Q: What does PBEsol give for La$_2$LuAlO$_6$ (#87)?
A: The formation energy per atom is -3.44 eV per atom.

Task: estimate the r2SCAN result for Ni3Pd (I4/mmm) (spins ferromagnetic) (remark: doubtful: it includes the strain energy of another functional's geometry).
Answer: formation energy per atom 0.03 eV per atom